First-principles data

## amorphous InGaZnO4 (cooled at 3 K/ps), O atom (bonded to 1 Ga and 3 Zn; 3.75 Å from the defect) at an O vacancy (charge +2; the missing O was bonded to 1 In, 1 Ga and 2 Zn; nearest metals Zn at 2.1 Å, In at 2.2 Å, Zn at 2.3 Å, Ga at 2.6 Å and Ga at 3.6 Å)
LAK on r²SCAN geometries results
remark: such values missed their lab check; a learned potential made the glass; includes a lasting rearrangement of the glass
¹⁷O NMR quadrupolar coupling parameter C_Q: 1.85 MHz

## amorphous oxide with a metal composition of In:Ga:Zn = 1:3:2, O atom (bonded to 3 Ga and 1 Zn; 3.43 Å from the defect) at an O vacancy holding one H (charge +1; as H on metal; the missing O was bonded to 2 Ga and 1 Zn; nearest metals Ga at 1.7 Å, Zn at 1.9 Å, Ga at 2.1 Å, Ga at 2.9 Å and In at 3.5 Å)
DFT-r2SCAN results
remark: such values missed their lab check; a learned potential made the glass
¹⁷O NMR quadrupolar coupling parameter C_Q: -1.54 MHz
asymmetry parameter of the nuclear quadrupole interaction: 0.51